{"formula": "Ga3 Ir4 Mn1", "sg": "Fd-3m, #227", "xc": "r²SCAN", "net magnetic moment μ [μB per atom]": 0.6}